{"compound": "Cl1 S1 Sr1", "space_group": "Cmce, no. 64", "method": "r2SCAN+rVV10", "volume [Å³ per atom]": 25.8}
{"compound": "anti-Ruddlesden–Popper Ca4As2O", "space_group": "I4/mmm", "system": "no spin", "method": "r²SCAN", "volume [Å³ per atom]": 22.6}
{"compound": "Ca3Pd2Ga2", "space_group": "Pbcm", "method": "r²SCAN", "volume [Å³ per atom]": 22.5}
{"compound": "Ag2 Sb1 Se3", "space_group": "C2/m, no. 12", "method": "r2SCAN+rVV10", "volume [Å³ per atom]": 27.9}